G0W0@ωB97X-D3(BJ)//ωB97X-D3(BJ) gives gaseous Co(CO)3 (name: tricarbonylcobalt) (remark: not checked against measurements) an ionization energy of occupied level 1, counted from the highest, degenerate levels grouped of 7.7 eV, an ionization energy of occupied level 2, counted from the highest, degenerate levels grouped of 8.6 eV, an ionization energy of occupied level 3, counted from the highest, degenerate levels grouped of 8.6 eV, an ionization energy of occupied level 4, counted from the highest, degenerate levels grouped of 9.4 eV, an ionization energy of occupied level 5, counted from the highest, degenerate levels grouped of 10.0 eV and an ionization energy of occupied level 6, counted from the highest, degenerate levels grouped of 14.9 eV.

G0W0@ωB97X-D3(BJ)//ωB97X-D3(BJ) gives gaseous Al(iBu) (name: isobutylaluminium) an ionization energy of occupied level 1, counted from the highest, degenerate levels grouped of 7.5 eV.

G0W0@ωB97X-D3(BJ)//ωB97X-D3(BJ) gives gaseous Ru(PF3)4 (name: tetrakis(trifluorophosphine)ruthenium) (remark: not checked against measurements) an ionization energy of occupied level 1, counted from the highest, degenerate levels grouped of 8.4 eV, an ionization energy of occupied level 2, counted from the highest, degenerate levels grouped of 9.2 eV, an ionization energy of occupied level 3, counted from the highest, degenerate levels grouped of 10.0 eV, an ionization energy of occupied level 4, counted from the highest, degenerate levels grouped of 10.9 eV, an ionization energy of occupied level 5, counted from the highest, degenerate levels grouped of 12.6 eV and an ionization energy of occupied level 6, counted from the highest, degenerate levels grouped of 13.1 eV.

G0W0@ωB97X-D3(BJ)//ωB97X-D3(BJ) gives gaseous MgH(OEt) (name: ethoxohydridomagnesium) an ionization energy of occupied level 1, counted from the highest, degenerate levels grouped of 9.8 eV.